Simulation summary

gas-phase ion-pair formation e⁻ + IrMe(CO)2 → IrMe(CO)⁻ + CO⁺ + e⁻ by ωB97M-V//ωB97X-D3(BJ) (remark: not checked against measurements) => Eth (thermochemical, 0 K) 13.94 eV
isolated Cu(ads) on biaxially strained Rh(111) (ε = −3%, compressive) by RPBE (remark: not checked against measurements) => minimum activation energy for surface diffusion by hopping 0.092 eV
breaking of the Ge–H bond in Ge(OH)₃-H by aqueous OH⁻, associative attack at 1 molar etchant, with 3 more water molecules included explicitly by PBE0-D3(BJ)/SMD//B3LYP-D4 (remark: this method missed its lab check; the change with temperature is unreliable; ωB97M-V's barriers for Ge and SiGe are far above those from measured etch rates) => base-10 logarithm of the per-bond Eyring rate in s⁻¹ at 80 °C and an etchant concentration of 1 mol L⁻¹ -1.5
a-BN with sp² hybridization, one Cl2 molecule, energetically preferred site in one glass model, centered 2.63 Å from the nearest atom of the unperturbed network, closest approach Cl–N at 2.25 Å by r²SCAN on r²SCAN+rVV10 geometries (remark: not checked against measurements; the glass is a bond-switching model; for the intact gas, which may also react with the glass) => dissolution energy (referenced to the free gas, negative if favorable) 0.60 eV